Simulation summary

monoclinic HfO2 (P21/c), Fe on Hf's site, in its lowest form at each charge by r²SCAN (remark: the supercell may bias an open shell's anisotropy; not checked against measurements) => slope of the formation energy with tensile biaxial strain in the (001) plane (charge -1, Fermi level at the valence band top) 38 meV/%, slope of the formation energy with tensile strain under uniaxial stress along [100] (charge -1, Fermi level at the valence band top) -27 meV/%
beta-trisilicon tetranitride (P6$_{3}$/m), gallium replacing silicon (Ga$_{\mathrm{Si}}$), lowest-energy configuration for each charge state by HSE (remark: the supercell may bias an open shell's anisotropy; not checked against measurements) => slope of the formation energy with tensile biaxial strain in the (001) plane (charge 0) -219 meV/%, slope of the formation energy with tensile strain under uniaxial stress along [100] (charge 0, minimum over orientations) -79 meV/%, slope of the formation energy with tensile strain under uniaxial stress along [100] (charge 0, maximum over orientations) -34 meV/%
alpha-quartz SiO2 (P3221), P on O's site, in its lowest form at each charge by HSE (remark: the supercell may bias an open shell's anisotropy; not checked against measurements) => slope of the formation energy with tensile biaxial strain in the (001) plane (charge 0) -94 meV/%, slope of the formation energy with tensile strain under uniaxial stress along [100] (charge 0, minimum over orientations) -77 meV/%, slope of the formation energy with tensile strain under uniaxial stress along [100] (charge 0, maximum over orientations) -27 meV/%
cubic magnesium monoxide (Fm$\bar{3}$m), vacancy–sodium defect pair (V$_{\mathrm{Mg}}$–Na$_{\mathrm{Mg}}$), lowest-energy configuration for each charge state by DD-r2SCAN (remark: the supercell may bias an open shell's anisotropy; not checked against measurements) => slope of the formation energy with tensile biaxial strain in the (001) plane (charge 0, minimum over orientations) -148 meV/%, slope of the formation energy with tensile biaxial strain in the (001) plane (charge 0, maximum over orientations) -103 meV/%, slope of the formation energy with tensile strain under uniaxial stress along [110] (charge 0, minimum over orientations) -67 meV/%, slope of the formation energy with tensile strain under uniaxial stress along [110] (charge 0, maximum over orientations) -35 meV/%
monoclinic Ga1 In1 O4 Zn1 (P2/m), Tc incorporated on the Ga sublattice, ordered cation arrangement, most stable geometry at each charge q by r²SCAN (remark: the supercell may bias an open shell's anisotropy; not checked against measurements) => slope of the formation energy with tensile biaxial strain in the (001) plane (charge +2, Fermi level at the valence band top) 69 meV/%, slope of the formation energy with tensile strain under uniaxial stress along [100] (charge +2, Fermi level at the valence band top) 4 meV/%
α-Al2O3 (R-3c), vacancy of O, in its lowest form at each charge by DD-r2SCAN (remark: the supercell may bias an open shell's anisotropy; not checked against measurements) => slope of the formation energy with tensile biaxial strain in the (001) plane (charge +1, Fermi level at the valence band top) 63 meV/%, slope of the formation energy with tensile strain under uniaxial stress along [100] (charge +1, Fermi level at the valence band top, minimum over orientations) 9 meV/%, slope of the formation energy with tensile strain under uniaxial stress along [100] (charge +1, Fermi level at the valence band top, maximum over orientations) 29 meV/%
beta-Ga2O3 (C2/m), Hg on Ga's site, in its lowest form at each charge by DD-r2SCAN (remark: the supercell may bias an open shell's anisotropy; not checked against measurements) => slope of the formation energy with tensile biaxial strain in the (001) plane (charge 0) -204 meV/%, slope of the formation energy with tensile strain under uniaxial stress along [100] (charge 0) -17 meV/%
bixbyite indium sesquioxide, nickel replacing indium (Ni$_{\mathrm{In}}$), lowest-energy configuration for each charge state by DD-r2SCAN (remark: the supercell may bias an open shell's anisotropy; not checked against measurements) => slope of the formation energy with tensile biaxial strain in the (001) plane (charge 0, minimum over orientations) 74 meV/%, slope of the formation energy with tensile biaxial strain in the (001) plane (charge 0, maximum over orientations) 124 meV/%, slope of the formation energy with tensile strain under uniaxial stress along [110] (charge 0, minimum over orientations) 5 meV/%, slope of the formation energy with tensile strain under uniaxial stress along [110] (charge 0, maximum over orientations) 79 meV/%